Simulation summary

We ran r²SCAN with HSE06 band edges on a Zn-on-Ag antisite defect (ZnAg) in AgZn2GaSe4 in I-42m, #121 (in the growth regime where the defect forms most readily) and found that its defect formation energy at the valence band maximum (q = +1) is -0.77 eV and its defect formation energy at the valence band maximum (q = 0) is 1.05 eV.